Simulation summary

ordered In0.25Al0.75As in No. 215, Sr replacing In, ordered alloy, chemical potentials referenced to the elemental phases by HSE (remark: not checked against measurements) => defect formation energy at mid-gap 0.58 eV, most stable charge state with the Fermi level at midgap -1 e, E_form at the VBM (q = +1) 1.05 eV, E_form at the VBM (q = 0) 1.17 eV, E_form at the VBM (q = -1) 1.66 eV
monoclinic hafnium oxide in No. 14, C replacing O neighboring Lu replacing Hf, charge 0, spin 1/2, on the O site with 3 Hf at a mean 2.08 Å, about C1 symmetry, nucleus: Hf with 7 O at 2.05 to 2.22 Å, 3.07 Å from the atom with the most spin by PBEsol on HSE06 geometries => Voronoi spin population of the atom 0.010 electrons
Cl-doped wurtzite CdSe (P6₃mc) with Cl on 1.39% of the Se sites (2.4×10²⁰ cm⁻³), neutral dopant repeated periodically, cell clamped at the dopant-free r2SCAN+rVV10 lattice, SO coupling ignored by LAK on r²SCAN geometries (remark: not checked against measurements) => Fermi energy referenced to the CBM (RBA, dopant-free host, same electron density) 0.740 eV, Fermi-level DOS of the undoped crystal in the rigid-band approximation (RBA) at the same electron density n 6.9e+20 per eV per cm³
reaction Si3H8* → SiH3SiH2* + SiH3* on Ni-terminated δ-Ni2Si(100) (axes b < a < c) precovered with 2.9 CH2CHCH2 per nm², supercell area of 1.05 nm² by optB88-vdW//rev-vdW-DF2 (remark: the same calculation in rev-vdW-DF2 missed its lab check on clean surfaces' barriers; the layer rearranges into a higher form than its reference, and a lower one may exist; an adsorbate has partly split) => reverse activation barrier from the separately adsorbed products 1.38 eV
the reaction Ni(tmeda)Cl2* → Ni(tmeda)Cl* + Cl* on Al/Ni-terminated NiAl(110) precovered with 3.0 CH3CH(CH2)CH3 per nm², 1.64 nm² cell, tmeda: tetramethylethylenediamine by r²SCAN+rVV10//rev-vdW-DF2 (remark: the same calculation in rev-vdW-DF2 missed its lab check on clean surfaces' barriers; the barrier may be far too high, as the path may not begin at the reactant's lowest pose; may be bound too weakly, as this method favours another spin) => activation energy from the adsorbed reactant 0.04 eV, ΔETS relative to the clean surface (gas-phase reference for both) 0.36 eV
a-InGaZnO4 functionalized with OH at 6.9 groups/nm², N atom (in C12H33HfN4; bonded to H, 2 C and Hf) of reacted Hf(NEtMe)4 (turned into C12H33HfN4 (with H from the slab, on Ga and O)), θ = 0.43 nm⁻² by HSE06 ΔSCF on r²SCAN+rVV10 geometries (remark: its lab check passed, but had no case like this; one small patch, and a learned potential made the glass; the surface is metastable, as it has a lower form; other products may be lower) => EB(N 1s) (adsorbate-free surface E_vac = 0, calibrated to one experimental line) 404.51 eV
atomic H adsorbed on Rh(111) precovered with 1.9 (MeCp) per nm², supercell area of 1.57 nm² by rev-vdW-DF2 => Bader charge on the adsorbate (net) -0.18 e, ΔΦ (after minus before adsorption) 0.01 eV, highest harmonic vibrational frequency of the adsorbate 1090 cm^-1
reaction Ru(EtCp)(dmpd)* → Ru(CH3C(CH2)CHC(CH2)CH2)(EtCp)* + H* on Ru(10-15) precovered with 1.2 dmpd per nm², 1.69 nm² cell, dmpd: 2,4-dimethylpentadienyl by rev-vdW-DF2 (remark: this method missed its lab check on clean surfaces' barriers) => activation energy from the adsorbed reactant 0.64 eV, energy of the activated complex relative to the reactant in the gas phase -1.53 eV